Simulation summary

An O atom (of a hydroxyl; neighbours In at 2.16 Å (which has 6 O), In at 2.28 Å (5 O), In at 2.40 Å (6 O); H at 1.028 Å; 1.03 Å from the defect) at interstitial H (charge -1; as a hydroxyl; nearest metals In at 2.3 Å, In at 2.7 Å, In at 2.7 Å, In at 2.8 Å and In at 3.1 Å) in amorphous In2O3 was studied in DFT (r2SCAN) (remark: not checked against measurements; a learned potential made the glass; it may ionize in a larger cell; metals trap two of the electrons, and in HSE06 such forms are almost never as stable as charge +1; includes a lasting rearrangement of the glass; without the cell's charged background, about 0.2 eV higher per unit of positive charge; with the core hole its sign may differ), where its initial-state O 1s binding-energy shift (relative to its element's mean in the defect-free film) equals 0.04 eV and its initial-state O 1s binding-energy shift (relative to the same atom without the defect) equals 0.56 eV.
the ion-pair process e⁻ + CHF<sub>2</sub>CF<sub>2</sub>CHF<sub>2</sub> → [CHF<sub>2</sub>CF<sub>2</sub>]⁻ + [CHF<sub>2</sub>]⁺ + e⁻ (gas phase) (parent molecule: 1,1,2,2,3,3-hexafluoropropane) was studied in CCSD(T)//ωB97X-D3(BJ) (remark: not checked against measurements), where its thermochemical threshold energy at 0 K equals 11.04 eV.
Within r2SCAN on HSE06 geometries, substitutional zinc on the titanium site (ZnTi) in tetragonal strontium titanium oxide (charge -1, spin 1/2, about C1 symmetry, nucleus: Ti with 6 O at 1.86 to 2.04 Å, 1.96 Å from the atom with the most spin) (remark: this charge is never the stable one; some of the distortion may be the host's own; in a test radical the isotropic part was over 25% off the all-electron value) is found to have an isotropic ⁴⁷Ti hyperfine coupling a of 5.53 MHz and an axial ⁴⁷Ti hyperfine coupling b (A∥ = a + 2b) of 0.22 MHz.
a free-standing (101) film of 6 cation layers cut from tetragonal (P42/nmc) ZrO2 (indexed on a 3.6 × 3.6 × 5.2 Å cell, 1×2 cell, bare, doped with 2 La for Zr and 1 O vacancy per 91 Å² cell, dopants in the second cation layer) was studied in r2SCAN+rVV10 (remark: not checked against measurements; the k-mesh can miss a band edge), where its ionisation energy (face near the dopants) equals 6.47 eV, its ionisation energy (far face) equals 7.32 eV, its electron affinity (face near the dopants) equals 2.42 eV, its electron affinity (far face) equals 3.27 eV and its calculated band gap (counting any surface states) equals 4.05 eV.